Simulation summary

r²SCAN+rVV10 gives P2/c InNbO4(110) grown on Fm-3m NaBr(110) a work of separation of 0.491 J/m², a shortest distance across of 2.21 Å and an interface dipole of 0.397 eV.
r²SCAN+rVV10 predicts that Pm-3m VIr3(110) grown on P63/mmc C(0001) has a work of separation of 0.928 J/m², a shortest distance across of 2.25 Å and a contact potential of 0.476 eV.
r²SCAN+rVV10 predicts that P21/c HfO2(10-1) grown on Fm-3m AgBr(110) has a work of separation of 0.916 J/m², a shortest distance across of 2.08 Å and an interface dipole of -0.792 eV.
r²SCAN+rVV10 predicts that Im-3m Mo(110) grown on Fm-3m Pd(110) has a work of separation of 4.80 J/m², a shortest distance across of 2.53 Å and a contact potential of -0.230 eV.